{"formula": "Cu2CdSiS2Se2", "sg": "#5", "case": "zinc on the cadmium site, 1 in every 4 substituted", "xc": "HSE06 hybrid DFT", "theoretical widest gap in the density of states around EF [eV]": 1.944, "theoretical E_gap (HOMO-LUMO) [eV]": 1.944}
{"formula": "lithia", "sg": "#225", "case": "rhenium on the lithium site, 1 in every 32 substituted", "xc": "DFT (PBEsol)", "remark": "doubtful: a label or description may not fit the structure that was computed", "avg. dopant–NN distance (4 neighbors) [Å]": 2.229}
{"formula": "Nb4Co4SiGe3", "sg": "#215", "xc": "DFT (PBEsol)", "Voigt–Reuss–Hill shear modulus [GPa]": 108.1, "Hill-averaged Young's modulus [GPa]": 275.1, "maximum zone-centre phonon frequency ω_max of the modelled cell [1/cm]": 353.8, "ΔE_mix vs. F-43m NbCoGe and F-43m NbCoSi [meV per atom]": 0.222, "Poisson's ratio (Hill)": 0.272, "longitudinal wave speed cL in a polycrystal [km s⁻¹]": 6.583}
{"formula": "Sr4Si3GeF4", "sg": "#6", "xc": "PET-MAD-S 1.6+D3(BJ) (machine-learned potential)", "bulk modulus B0 [GPa]": 64}
{"formula": "tantalum selenide Ta2Se3", "sg": "#11", "case": "(110) surface plane, 8.9 Å thin film", "xc": "DFT (PBEsol)", "surface formation energy [J/m2]": 1.45}
{"formula": "barium titanium tin oxide Ba2TiSnO6", "sg": "#225", "case": "nitrogen on the oxygen site, 1 in every 24 substituted", "xc": "PBEsol+SOC", "net spin magnetic moment per cell [μB]": 0.999, "maximum site-projected spin moment [μB]": 0.469, "magnitude of the largest atomic orbital magnetic moment [μB]": 0.024}
{"formula": "Ga3B2As5", "sg": "#44", "xc": "r²SCAN+D3(BJ)-ATM", "theoretical widest gap in the density of states around EF [eV]": 0.844, "theoretical E_gap (HOMO-LUMO) [eV]": 0.844}
{"formula": "Mg-Rh-In compound Mg2Rh3In", "sg": "#65", "case": "neutral magnesium antisite on the rhodium site (next to 2 In and 6 Mg), 54-site supercell", "xc": "HISS", "electronic DOS in a window of about ±0.4 eV centered on the Fermi energy [states/eV per atom]": 0.264}
{"formula": "Mn-Co-Zn compound Mn2CoZn", "sg": "#99", "case": "copper on the cobalt site, 1 in every 8 substituted", "xc": "r2SCAN meta-GGA", "electronic DOS in a window of about ±0.4 eV centered on the Fermi energy [states/eV per atom]": 0.696, "electron spin polarization in an energy window around EF [%]": 23.73, "net spin magnetic moment per cell [μB]": 49.93, "maximum site-projected spin moment [μB]": 2.953}
{"formula": "hcp Sn", "sg": "P63/mmc", "case": "(11-20) surface, 10.1 Å film", "xc": "PET-MAD-S 1.6 (machine-learned potential)", "surface formation energy [J/m2]": 0.26, "expt.": "Sn (phase not stated): mean surface energy 0.685 J/m² (at high temperature, zero creep)"}
{"formula": "OsTlOCl4", "case": "phosphorus on the oxygen site in a sheet, 1 in every 4 substituted", "xc": "HSE06 hybrid DFT", "electronic DOS in a window of about ±0.4 eV centered on the Fermi energy [states/eV per atom]": 0.332}
{"formula": "CaPdIn4", "sg": "P21/m", "case": "neutral In vacancy (next to 6 In), 24-atom cell", "xc": "HSE06 hybrid DFT", "electronic DOS in a window of about ±0.4 eV centered on the Fermi energy [states/eV per atom]": 0.351}